{"compound": "Al(CH3CH(CH2)CH3)(acac) adsorbed on Al/Ru-terminated RuAl(110)", "system": "acac: acetylacetonate", "method": "rev-vdW-DF2", "shortest bond from adsorbate Al to surface Ru [Å]": 2.48, "shortest bond from adsorbate Al to surface Al [Å]": 2.81, "shortest bond from adsorbate H to surface Ru [Å]": 1.95, "shortest bond from adsorbate C to surface Ru [Å]": 2.18, "shortest bond from adsorbate O to surface Al [Å]": 1.95, "Al-C bond length within the adsorbate [Å]": 1.97}
{"compound": "Al(CH3)3 on Al-precovered Ru(10-15) (5.9 Al/nm²)", "system": "periodic surface cell of 1.35 square nanometres", "method": "rev-vdW-DF2", "remark": "an adsorbed state may be short-lived; it may split as it lands", "shortest bond from adsorbate Al to surface Ru [Å]": 2.48, "shortest bond from adsorbate Al to surface Al [Å]": 2.88, "shortest bond from adsorbate C to surface Al [Å]": 2.08, "longest Al-C bond length within the adsorbate [Å]": 2.54}